compound	case	theory	remark	result
amorphous SiO<sub>2</sub> slab bearing 4.1 OH per square nanometer of surface	band of the Si-O stretch of OH bonded to Si (mixed with the motion of the slab's own bonds; the lower in wavenumber of 2 such; one mode per cell) at the reacting site before the step O-H* + Si2Cl6 → O-Si(SiCl3)Cl2* + HCl (SiCl3 = trichlorosilyl), computational cell 1.5 nm² in area	r2SCAN+rVV10	one small patch, and a learned potential made the glass	average length of the stretching bonds 1.633 angstrom; Cartesian IFC between the bonded atoms in the bond direction 25.9 eV/Å²
β-phase Si<sub>3</sub>N<sub>4</sub> (0001) surface with areal densities of 6.0 NH<sub>2</sub>/nm² and 6.0 NH/nm²	band of the antisymmetric C-H stretch of CH3 bonded to N (the higher in wavenumber of 2 such; 3 modes per cell) at the reacting site after the step N-H* + Hf(NMe2)4 → N-Hf(NMe2)3* + HNMe2, computational cell 1.5 nm² in area	r2SCAN+rVV10	the product may have lower forms	average length of the stretching bonds 1.094 angstrom; Cartesian IFC between the bonded atoms in the bond direction 29.2 eV/Å²
otherwise H-covered 3C-SiC(001)-2×1	band of the C-C stretch of CH bonded to C and Si (one mode per cell) at the reacting site after the step C2H2(g) → C2H2* (at the two atoms of one dimer (bare Si and bare Si)), computational cell 1.5 nm² in area	PBEsol	the product may have lower forms	average length of the stretching bonds 1.363 angstrom
aminated monoclinic HfO2(001), with 3.8 bridging NH2 and 3.8 bridging OH per nm²	band of the O-H stretch of hydrogen-bonded OH bonded to two Hf (4 modes per cell), computational cell 1.1 nm² in area	rev-vdW-DF2	-	average length of the stretching bonds 1.012 angstrom
clean Si(001)-2×1	band of the antisymmetric B-H stretch of BH2 bonded to Si (one mode per cell) at the reacting site after the step BH3(g) → BH2* + H* (at the two atoms of one dimer (bare Si and bare Si)), 2.4 nm² cell	r2SCAN+rVV10	the product may have lower forms	average length of the stretching bonds 1.194 angstrom; Cartesian IFC between the bonded atoms in the bond direction 22.2 eV/Å²
clean Si0.5Ge0.5(001)-2×1	band of the Ge-H stretch of GeH3 bonded to Si (one mode per cell) at the reacting site after the step GeH4(g) → GeH3* + H* (at the two atoms of one dimer (bare Si and bare Si)), computational cell 2.5 nm² in area	PBEsol	the product may have lower forms	average length of the stretching bonds 1.537 angstrom
GaN(0001) with 0.75 ML OH and 0.25 ML H<sub>2</sub>O on the top-layer Ga atoms	band of the O-H stretch of hydrogen-bonded OH2 bonded to Ga (the 3rd highest in wavenumber of 5 such; one mode per cell), computational cell 1.0 nm² in area	r2SCAN+rVV10	the slab has an unscreened polarization field	average length of the stretching bonds 1.010 angstrom; Cartesian IFC between the bonded atoms in the bond direction 30.5 eV/Å²; hydrogen-bonding distance r(H···O) 1.68 angstrom
clean AlN(10-10)	band of the N-H stretch of NH bonded to Al and N (one mode per cell) at the reacting site after the step N2H4(g) → N2H3* + H* (at two bonded surface atoms (bare Al and bare N)), computational cell 1.2 nm² in area	PBEsol	the product may have lower forms	average length of the stretching bonds 1.024 angstrom
bare copper (111) substrate	band of the symmetric C-H stretch of CH3 bonded to C (one mode per cell) at the reacting site after the step EtSH → SEt* + H* (EtSH dissociates at a bond to H), computational cell 0.9 nm² in area	PBEsol	the product may have lower forms	average length of the stretching bonds 1.106 angstrom
bare ruthenium (0001) substrate	band of the Hf-Cl stretch of Cl bonded to Hf and Ru (2 modes per cell) at the reacting site after the step HfCl4 → HfCl3* + Cl*, computational cell 1.0 nm² in area	PBEsol	the product may have lower forms	average length of the stretching bonds 2.397 angstrom
hydroxylated α-Al2O3(0001), with 15.3 bridging OH per nm²	band of the O-H stretch of hydrogen-bonded OH bonded to two Al (one mode per cell) at the reacting site before the step O-H* + Hf(OMe)4 → O-Hf(OMe)3* + MeOH, 1.4 nm² cell	PBEsol	-	average length of the stretching bonds 0.989 angstrom
(OH + H)/Ge(100)-(2×1) with one pair on every dimer and all pairs oriented alike along the row	band of the O-H stretch of OH bonded to Ge (one mode per cell) at the reacting site after the step O-H* + Hf(NEtMe)4 → O-Hf(NEtMe)3* + HNEtMe, computational cell 1.3 nm² in area	PBEsol	the product may have lower forms	average length of the stretching bonds 0.979 angstrom
bare molybdenum (110) substrate	band of the symmetric Mo-F stretch of F bonded to three Mo (one mode per cell) at the reacting site before the step F* + H* → HF (earlier: HF dissociates at a bond to H), computational cell 1.1 nm² in area	PBEsol	-	average length of the stretching bonds 2.208 angstrom